ordered Hf0.5Zr0.5N (P4/mmm, No. 123)
functional: phonons alone in r2SCAN, at 300 K
mean free path of conduction electrons at room temperature with the r2SCAN meta-GGA: 4.6 nm

Pt2PdNi3O9 (P3c1, No. 158)
functional: r2SCAN+U
heat of formation: -0.9 eV atom⁻¹